First-principles data

- Ni7Zn3 (C2/m), (100) surface, 12.4 Å film: HSE06 hybrid DFT (remark: doubtful: the run may have ended in a false, metastable or unconverged electronic or spin state) DOS near EF (about ±0.2 eV) 0.198 states/eV per atom, spin polarization near the Fermi level 1.05 %, maximum local spin moment 0.910 μ_B
- Fr₂GeP₂ (#72): DFT (PBEsol) theoretical max. energy gap near EF 0.938 eV, theoretical HOMO-LUMO gap 0.938 eV
- PtS2 (Pbca), sheet, 3 layers: HSE06 hybrid DFT theoretical minimum direct energy gap 2.646 eV
- Fe₂Zr₃Si₄, (010) film, ca. 8 Å thick, in the ordered crystal's own setting, outermost Fe sites occupied by Mn: HISS magnetic moment per atom 0.7 Bohr magnetons per atom
- cobalt chromate (CoCrO₄) (#63): r2SCAN meta-GGA (remark: doubtful) power reflection coefficient at 589 nm 27.41 %, refractive index n (λ = 589 nm) 2.855, k at 589 nm 0.933, refractive index n (λ = 193 nm) 1.739, k at 193 nm 1.562
- Zr₃GeO₈ (#121), Mo-for-Ge substitution, 1 in every 4 substituted: HSE06 hybrid DFT (remark: doubtful: differences from other cells or methods may come from unequal k-meshes, smearings or other settings) maximum local spin moment 1.184 μ_B
- Ta₄Ru₃Al (1 1 0) (#123), 8.5 Å slab: r2SCAN meta-GGA specific surface energy 2.1 J/m2
- CaAuAs (112̄0) (#186), 8.8 Å slab: DFT (PBEsol) CBM depth below vacuum 3.7 eV